Simulation summary

An H atom (neighbours Ga at 1.66 Å (which has 4 O), In at 2.03 Å (4 O), In at 2.37 Å (5 O); nearest O at 2.18 and 2.44 Å) at an O vacancy with one H 2.8 Å away (charge -1; as H on metal; the missing O was bonded to 3 In and 1 Ga; the metals nearest to the vacant site are Ga at 1.4 Å, In at 2.0 Å, In at 2.5 Å, In at 3.6 Å and Ga at 3.9 Å) in amorphous In-Ga-Zn oxide (In:Ga:Zn = 3:1:1) was studied in DFT-r2SCAN (remark: such values missed their lab check, which had only other elements; a learned potential made the glass; metals trap two of the electrons, and in HSE06 such forms are almost never as stable as charge +1), where its NQCC C_Q for ²H equals 0.041 MHz and its quadrupolar asymmetry equals 0.50.
An H atom (neighbours Ga at 1.58 Å (which has 4 O); nearest O at 2.54 and 2.54 Å) at an O vacancy holding two H (charge 0; as two H on metals; the missing O was bonded to 2 In and 1 Ga; nearest metals Ga at 1.9 Å, Ga at 2.7 Å, In at 2.9 Å, Ga at 3.2 Å and In at 3.3 Å) in amorphous In-Ga mixed oxide with a molar In-to-Ga ratio of 1:2 was studied in HSE06 on r2SCAN geometries (remark: such values missed their lab check, which had only other elements; a learned potential made the glass), where its NQCC C_Q for ²H equals 0.081 MHz and its quadrupolar asymmetry equals 0.02.
Within LAK on r2SCAN geometries, an H atom (neighbours Zn at 1.75 Å (which has 3 O), Zn at 1.78 Å (3 O), Zn at 2.18 Å (3 O); nearest O at 2.90 and 2.92 Å) at an O vacancy holding one H (charge +1; as H on metal; the missing O was bonded to 4 Zn; nearest metals Zn at 1.9 Å, Zn at 2.0 Å, Zn at 2.1 Å, Zn at 2.7 Å and Zn at 3.4 Å) in amorphous In-Zn mixed oxide with a molar In-to-Zn ratio of 1:3 (remark: such values missed their lab check, which had only other elements; a learned potential made the glass; the sign means little, as η is near 1) is found to have a NQCC C_Q for ²H of 0.033 MHz and a quadrupolar asymmetry of 0.91.
Within DFT-r2SCAN, an H atom (neighbours Ga at 1.55 Å (which has 3 O); nearest O at 2.49 and 2.55 Å) at an O vacancy holding one H (charge +1; as H on metal; the missing O was bonded to 1 In and 2 Ga; nearest metals Ga at 1.7 Å, In at 2.2 Å, Ga at 2.8 Å, Ga at 3.0 Å and Ga at 3.3 Å) in amorphous In-Ga mixed oxide with a molar In-to-Ga ratio of 1:5 (remark: such values missed their lab check, which had only other elements; a learned potential made the glass; includes a lasting rearrangement of the glass) is found to have a NQCC C_Q for ²H of 0.076 MHz and a quadrupolar asymmetry of 0.07.